Computed values

According to SCAN+rVV10, Sb substituting for Bi (Sb_Bi) in Cu2BiO4 (space group C2/c, #15) (1-in-4 replacement) has a density of states within about 0.4 eV of the Fermi level of 0.192 states/eV per atom, a spin polarisation near the Fermi level of 49.42 %, a net spin moment of the cell of 5.997 μB and a largest spin moment on one atom of 0.599 μB.